Calculated properties

- Nb2Zn2Al (Cmmm): r2SCAN meta-GGA electronic density of states at the Fermi level N(EF) 0.48 per eV per atom
- NbPbS2 (P6_3/mmc): r2SCAN meta-GGA average Bader charge of Pb 0.39 e, average Bader charge of Nb 1.61 e, average Bader charge of S -1.00 e
- CrTa2B6 (P6/mmm): r2SCAN meta-GGA magnetization 0.36 T, spin polarization P at the Fermi energy -5 %
- cerium arsenate (CeAsO4) (I4_1/amd): r2SCAN+U shifted to the HSE06 gap n(0) 1.78, electronic dielectric constant 3.18, refractive index n (λ = 589 nm) 1.80, double refraction at long wavelengths 0.072, optical birefringence at 589 nm 0.075, Abbe number Vd 55; vs experiment: CeAsO4 (gasparite, monazite type, P21/c): refractive index 1.825 (at 589 nm, middle principal value, natural mineral)